Calculated properties

r2SCAN+rVV10 run on monoclinic SiBr2Cl2(100) surface (C2/c) finished: specific surface energy = 0.1 J/m2
DFT-r2SCAN run on half-Heusler HoAuPb(100) surface finished: specific surface energy = 1.1 J/m2
r2SCAN+rVV10 run on CsMgBr3 (P63/mmc), (11-20) surface finished: specific surface energy = 0.2 J/m2
DFT-r2SCAN run on orthorhombic CaBi4O9(100) surface (Cmc21) finished: specific surface energy = 0.8 J/m2
DFT-r2SCAN run on orthorhombic NaLi2AsO4(010) surface (Pmn21) finished: specific surface energy = 0.5 J/m2
r2SCAN+rVV10 run on triclinic Bi24PtSb7S48(111) surface (P1) finished: specific surface energy = 0.3 J/m2
DFT-r2SCAN run on HfZr3N4 (R-3m), (01-18) surface finished: specific surface energy = 1.6 J/m2
r2SCAN+rVV10 run on tetragonal ScZr2Sb(100) surface (P42/mmc) finished: specific surface energy = 1.6 J/m2
DFT-r2SCAN run on monoclinic Li3TaO4(11-1) surface (P2/c) finished: specific surface energy = 0.8 J/m2
r2SCAN+U+rVV10 run on Na4Ni5O10 (P-1), (2-21) surface finished: specific surface energy = 0.8 J/m2
DFT-r2SCAN run on trigonal SrMg2N2(20-21) surface (P-3m1) finished: specific surface energy = 1.1 J/m2
DFT-r2SCAN run on Ta3C2 (R-3m), (01-18) surface finished: specific surface energy = 2.6 J/m2
r2SCAN+rVV10 run on tetragonal Au2TlBi2(101) surface (P4/nmm) (remark: perhaps lowered by a distortion) finished: specific surface energy = 0.5 J/m2
DFT-r2SCAN run on orthorhombic BaCuScS3(130) surface (Cmcm) finished: specific surface energy = 0.5 J/m2
r2SCAN+rVV10 run on hexagonal Zr5In3Si(11-20) surface (P63/mcm) finished: specific surface energy = 1.8 J/m2
DFT-r2SCAN run on tetragonal SrCdGa3(103) surface (I-4m2) finished: specific surface energy = 0.8 J/m2
DFT-r2SCAN run on tetragonal Lu2RhAl4Si2(112) surface (I4/mmm) finished: specific surface energy = 1.5 J/m2
RPBE run on rhombohedral ZnSnBiSb(10-14) surface (R3m) finished: specific surface energy = 0.3 J/m2
DFT-r2SCAN run on orthorhombic Sr2Fe2O5(111) surface (Fmmm) finished: specific surface energy = 0.9 J/m2
DFT-r2SCAN run on tetragonal NaCuTe(112) surface (P4/nmm) finished: specific surface energy = 0.3 J/m2
DFT-r2SCAN run on tetragonal MnFe4SiB2(105) surface (I4/mcm) finished: specific surface energy = 2.6 J/m2
DFT-PBEsol run on monoclinic Ti5Te(001) surface (C2/m) finished: specific surface energy = 1.2 J/m2
DFT-r2SCAN run on orthorhombic ZrInSn(151) surface (Cmcm) finished: specific surface energy = 1.1 J/m2
DFT-r2SCAN run on orthorhombic Sc3PN(301) surface (Pnma) finished: specific surface energy = 1.4 J/m2